DFT results

crystal, case, method, remark, "core-level Co 2p3/2 binding energy (from the Fermi level, calibrated to one measured line) [eV]"
clean Co(0001), "surface Co atom (bonded to 9 Co, and to Cl of the adsorbate; 0.1 Å above the adsorbate-free surface's top heavy atom; one of 3 alike) beside reacted SiHCl3 (split into Cl2Si (on Co), H (on Co) and Cl (on Co)), adsorbed at a surface density of 1.19 × 10¹⁴ per cm²", RPBE ΔSCF on r2SCAN+rVV10 geometries, "its lab check passed, but had no case like this; its calibration, in a metal, may not carry over; other products may be lower; about the mean of a spin-split line", 778.08